| Formula | Symmetry | Case | Functional | Result |
|---|---|---|---|---|
| aluminum monotelluride | Fm-3m | -0.75% uniaxial strain along [001] | r²SCAN | ρ_calc 5.173 g/cm^3; avg. NN distance r_NN 2.899 Å; smallest first-neighbour distance of aluminum 2.899 Å; maximum distance from Al to its first-shell neighbors 2.926 Å; average transverse strain 0.170 % |
| Cs2 O3 Pb2 | R-3m | - | MACE-MPA-0 (machine-learned potential) | G_H 12.83 GPa; Young's modulus (Voigt–Reuss–Hill average) 32.41 GPa; c11 58.51 GPa; c12 18.68 GPa; c13 5.77 GPa; c33 36.85 GPa |